DFT-PBEsol run on gallium oxide (R3̄, No. 148) finished: calculated band gap Eg = 2.67 eV; vs observed: Ga2O3 (phase not stated): band gap = 4.6 eV (probably optical gap)